compound; space group; system; method; remark; result
MnFeAu4Ga2; P4/mmm; -; MACE-MPA-0 (machine-learned potential); doubtful: it relaxed to a cell whose proportions differ from the given one's by over 8%; heat of formation 0.0 eV per atom
Zr4N4AtI3; P-1; -; HSE06+D3(BJ); doubtful: it includes the strain energy of another functional's geometry; energy relative to the Fmm2 ordering 0.259 meV atom⁻¹
VCuTe2; P21/m; parallel magnetic moments; HSE06; -; largest local spin magnetic moment μ_spin 2.184 Bohr magnetons
CdSn2Se2Te; Fmmm; -; HSE06; -; computed bandgap energy 0.0 eV
NaLiV2Se3S; C2/m; biaxial ε∥ = +3%, (001) plane; HSE06; -; "computed lowest direct bandgap 0.711 eV; strain energy Es 13.96 meV atom⁻¹; direction-averaged in-plane stress σip (positive for tension) 4.129 GPa"
MgIn2; I4/mmm; uniaxially strained by +1.5% along [110]; MACE-MPA-0 (machine-learned potential); -; lowest optical phonon frequency at Γ (imaginary shown as negative) 41.80 1/cm
MgFeRh4Al2; P4/mmm; -; PBEsol; -; mean atomic volume 13 Å³ per atom
ordered Sn0.2Ge0.8; R-3m; -; PBEsol; -; density of states within about 0.2 eV of the Fermi energy 0.122 states/eV per atom